Computed values

crystal  symmetry  system  method  result
Zr₂TaC₂  C2/c  (1 0 1̄)-oriented surface  DFT (r2SCAN)  work function 3.51 eV
ScTi2PN  Cmcm  -  DFT (r2SCAN)  formation energy -1.47 eV per atom
NaZn₂F₅  Cmcm  (1 1 3)-oriented surface  r2SCAN+rVV10  surface energy 0.66 J/m²
GaAlSe₃  Cc  (0 1 0)-oriented surface  DFT (r2SCAN)  ionization energy 6.39 eV
ZnIn₂SnP₄  I4̄2m  -  DFT (r2SCAN)  volume 24.2 Å³ per atom
Zr₂Ni₂Pd  P4/mbm  -  DFT (r2SCAN)  formation energy -0.56 eV per atom
AgIn₃Sb₂Te₂  P4̄m2  -  hybrid DFT (HSE06)  computed least direct gap 0.39 eV; computed band gap with spin-orbit coupling 0.16 eV
FeCo₂Al₂  I4/mmm  -  DFT (r2SCAN)  formation energy -0.32 eV per atom